compound; system; method; remark; result
interstitial H atom close to the interface between SiO2 and Si(001) (model no. 2); 5.3 Å into the amorphous SiO2 from interface 1, bonded to 1 O at charge +1, bonded to 1 Si at charge -1, Fermi level at the VBM of Si, against H2 molecules; DFT-HSE06; "one site in one model; its depth differs with its charge; not checked against measurements"; formation energy, charge state -1 2.70 eV
cyclo-C(CHCH)CH(O)CHCHCHCH adsorbed on Ru(10-11); -; RPBE//rev-vdW-DF2; the same calculation in rev-vdW-DF2 missed its lab check; formation energy relative to CH4(g), H2O(g) and H2(g) 9.69 eV
atomic C adsorbed on Al-terminated RuAl(100); -; r²SCAN+rVV10//rev-vdW-DF2; the same calculation in rev-vdW-DF2 missed its lab check; formation energy ΔEf with respect to gaseous CH4 and H2 2.88 eV
Co(CH3N(CH3)CH2CHN(CH3)CH3)Cl2 adsorbed on a (111)-oriented, silicon-terminated CoSi2 substrate; -; rev-vdW-DF2; "this method missed its lab check; a bond is so stretched that an adsorbate may be little more than its pieces; some starts fell apart, so it may be short-lived"; formation energy referenced to solid Co and gas-phase CH4, NH3, HCl and H2 2.90 eV
N(CH3)2/Mo(321); -; rev-vdW-DF2; this method missed its lab check; formation energy relative to CH4(g), NH3(g) and H2(g) 0.02 eV
SiHN(CH3)2 adsorption on Si-terminated MnP-type RhSi(011), axes ordered b < a < c; -; r²SCAN+rVV10//rev-vdW-DF2; the same calculation in rev-vdW-DF2 missed its lab check; E_f (vs. CH4(g), NH3(g), SiH4(g), H2(g)) -0.30 eV
F at an interstitial site in a-Ga2O3; fluoride site at q = -1, F–Ga bond lengths 1.96 and 2.24 Å, Fermi level at the CBM, referenced to ½F2; HSE06 (relaxed in HSE06); "a learned potential made the glass; not checked against measurements; one site in one model"; formation energy of the defect in the -1 charge state -4.13 eV
peroxide center from intrinsic hole trapping (q = +2) in amorphous indium-gallium-zinc oxide with a metal atom ratio of 5:1:6; VBM-site average, EF = E_CBM, vs. defect-free film; DFT-HSE06; "a learned potential made the glass; not checked against measurements, and a related check on crystals missed"; formation energy of the defect in the +2 charge state 2.81 eV
CH3N(C)CH2CNCH/Co(0001); -; r²SCAN+rVV10//rev-vdW-DF2; "the same calculation in rev-vdW-DF2 missed its lab check; its magnetic state may differ from rev-vdW-DF2's"; formation energy relative to CH4(g), NH3(g) and H2(g) 7.69 eV
oxygen interstitial (O_i) in amorphous In-Zn oxide with In:Zn = 1:2; at a site where it rests at charge 0 as a peroxide ion, with O bonded to Zn at 2.04 Å, Zn at 2.05 Å, Zn at 2.11 Å, and O bonded to Zn at 2.01 Å, Zn at 2.02 Å, Fermi level at the conduction band minimum, against ½O2; HISS; "a learned potential made the glass; not checked against measurements, and a related check on crystals missed; a single hole may be bound too weakly; one site in one model"; formation energy of the defect in the -1 charge state -0.01 eV
N on O's site in amorphous In-Zn oxide (In:Zn = 1:3); at an O site originally bonded to Zn at 1.93 Å, Zn at 1.96 Å, In at 2.17 Å, Zn at 2.19 Å, Fermi level at the conduction band minimum, against ½N2 and ½O2; DFT-r2SCAN; "a learned potential made the glass; not checked against measurements, and a related check on crystals missed; a single hole may be bound too weakly; one site in one model"; formation energy of the defect in the 0 charge state 4.37 eV
CHCHO/Ir(211); -; rev-vdW-DF2; this method missed its lab check; formation energy relative to CH4(g), H2O(g) and H2(g) 1.54 eV
interstitial Cl in amorphous In-Ga-Zn oxide (In:Ga:Zn = 1:3:6); at a site where it rests at charge -1 as a chloride ion, with Cl bonded to Zn at 2.41 Å, Zn at 2.41 Å, Zn at 2.48 Å, Fermi level at the conduction band minimum, against ½Cl2; DD-PBE0; "a learned potential made the glass; not checked against measurements; one site in one model; includes a lasting rearrangement of the glass"; formation energy of the defect in the -1 charge state -1.81 eV
Cu(CH3C(O)CHC(CH2)O) adsorbed on Cu(111); -; r²SCAN+rVV10//rev-vdW-DF2; the same calculation in rev-vdW-DF2 missed its lab check; E_form using solid Cu and CH4, H2O and H2 gases as references 6.40 eV
Cl_O in amorphous In-Ga-Zn-O (In:Ga:Zn = 2:3:1); O site with bonds to Ga (1.85, 2.02 Å) and In (2.09 Å) before defect formation, εF at the CBM, μ = ½E(Cl2) and ½E(O2); DFT-r2SCAN; "a learned potential made the glass; not checked against measurements; one site in one model"; formation energy of the defect in the +1 charge state 1.13 eV
STHs (O-O peroxide defect, q = +2) in a-In-Ga-O (In/Ga = 1/1); located within a few Å of an O atom contributing to the VBM, whose bonds were originally 1.87 Å to Ga and 2.04 and 2.23 Å to In, εF at the CBM, relative to the defect-free host; DFT-HSE06; "a learned potential made the glass; not checked against measurements, and a related check on crystals missed; one site in one model"; formation energy of the defect in the +2 charge state 2.29 eV
Ta(CH3)2(NH3)Cl2 adsorbed on N-terminated ε-TaN(10-11); -; optB88-vdW//rev-vdW-DF2; the same calculation in rev-vdW-DF2 missed its lab check; formation energy referenced to solid Ta and gas-phase CH4, HCl, NH3 and H2 -4.60 eV
CHCCHCHCHC adsorbed on Si-terminated IrSi(011) (axes b < a < c); -; RPBE//rev-vdW-DF2; the same calculation in rev-vdW-DF2 missed its lab check; formation energy ΔEf with respect to gaseous CH4 and H2 9.42 eV
Mo/N-terminated β-Mo2N(001) with adsorbed Mo(NH)F4; -; rev-vdW-DF2; this method missed its lab check; E_form using solid Mo and HF, NH3 and H2 gases as references -5.75 eV
N on O's site in amorphous In-Ga-Zn oxide (In:Ga:Zn = 3:1:1); at an O site originally bonded to Ga at 1.85 Å, Ga at 1.95 Å, In at 2.16 Å, Fermi level at the conduction band minimum, against ½N2 and ½O2; DFT-HSE06; "a learned potential made the glass; not checked against measurements, and a related check on crystals missed; a single hole may be bound too weakly; one site in one model"; formation energy of the defect in the 0 charge state 4.29 eV
Hf(NH)Cl4(ads) on HfN(100) with Hf/N termination; -; optB88-vdW//rev-vdW-DF2; "the same calculation in rev-vdW-DF2 missed its lab check; the program warned about an electronic state"; E_form using solid Hf and HCl, NH3 and H2 gases as references -11.70 eV
Ti(CH3CH(CH3)O)3(NH2) adsorbed on N/Ti-terminated TiN(100); -; rev-vdW-DF2; this method missed its lab check; formation energy referenced to solid Ti and gas-phase CH4, H2O, NH3 and H2 -1.16 eV
interstitial O2 molecule in amorphous In-Ga-Zn oxide (In:Ga:Zn = 1:4:1); relative to O2 gas with EF at the conduction band minimum, for a void-adjacent site whose q = 0 configuration is triplet O2 with neither O metal-bound; HISS; "a learned potential made the glass; not checked against measurements, and a related check on crystals missed; without dispersion; one site in one model"; "formation energy of the defect in the 0 charge state 1.32 eV; formation energy of the defect in the -1 charge state 0.17 eV; formation energy of the defect in the -2 charge state -0.98 eV"
CH3COH/Rh(111); -; optB88-vdW//rev-vdW-DF2; the same calculation in rev-vdW-DF2 missed its lab check; formation energy relative to CH4(g), H2O(g) and H2(g) 1.46 eV
oxygen interstitial (O_i) in amorphous In-Zn oxide with In:Zn = 2:1; at a site where it rests at charge 0 as a peroxide ion, with O bonded to Zn at 2.03 Å, In at 2.18 Å, Zn at 2.44 Å, and O bonded to Zn at 2.09 Å, In at 2.28 Å, In at 2.56 Å, Fermi level at the conduction band minimum, against ½O2; DFT-r2SCAN; "a learned potential made the glass; not checked against measurements, and a related check on crystals missed; one site in one model"; "formation energy of the defect in the 0 charge state 0.49 eV; formation energy of the defect in the -2 charge state -0.07 eV"
CH3N(CH3)CH2CN(CH)CH3(ads) on CoAl(110) with Al/Co termination; -; optB88-vdW//rev-vdW-DF2; the same calculation in rev-vdW-DF2 missed its lab check; formation energy relative to CH4(g), NH3(g) and H2(g) 5.50 eV
SiF2I adsorbed on Si-terminated PtSi(011) (axes b < a < c); -; RPBE//rev-vdW-DF2; the same calculation in rev-vdW-DF2 missed its lab check; E_f (vs. HF(g), SiH4(g), HI(g), H2(g)) -3.36 eV
Al(acac)Cl adsorbed on Al/Ni-terminated NiAl(110); acac: acetylacetonate; optB88-vdW//rev-vdW-DF2; the same calculation in rev-vdW-DF2 missed its lab check; formation energy referenced to solid Al and gas-phase CH4, H2O, HCl and H2 0.56 eV
F on O's site in amorphous In-Ga-Zn oxide (In:Ga:Zn = 1:1:2); mean over sites, Fermi level at the conduction band minimum, against ½F2 and ½O2; DD-PBE0; "a learned potential made the glass; not checked against measurements; some of its traps are shallow in r2SCAN, and may ionise in a larger cell"; formation energy of the defect in the -1 charge state 0.08 eV
Ru(Me-amd) adsorbed on Ru/Si-terminated CsCl-type RuSi(110); Me-amd: N,N'-dimethylacetamidinate; rev-vdW-DF2; this method missed its lab check; E_form using solid Ru and CH4, NH3 and H2 gases as references 4.72 eV
SiCl2N(C(CH3)(NCH(CH3)2))(CH(CH3)2)(ads) on NiSi(111) with Ni/Si surface termination; -; r²SCAN+rVV10//rev-vdW-DF2; the same calculation in rev-vdW-DF2 missed its lab check; formation energy relative to CH4(g), NH3(g), SiH4(g), HCl(g) and H2(g) 3.23 eV
O-vacancy defect near the SiO2–4H-SiC(11-20) interface; 2.0 Å into the amorphous SiO2 from interface 1, at a site bonded to 2 Si, Fermi level at the VBM of 4H-SiC, against O2 molecules; HISS; "one site in one model; the defect moves or rebonds away from this site; a nearby site is lower; a lower state of another sort isn't counted; not converged with the cell's size; not checked against measurements"; formation energy, charge state -2 11.82 eV